formula & space group & theory & result \\
\hline
ZrIrSi2 & No. 63 & r²SCAN & elastic constant C44 53.4 GPa; elastic constant C55 63.7 GPa; elastic constant C66 68.5 GPa \\
Rb3Cu8S6 & No. 12 & r²SCAN & CIELAB lightness 54; redness (a*) 0.00; b* (CIELAB color) -6; C* value in CIELAB color space 6 \\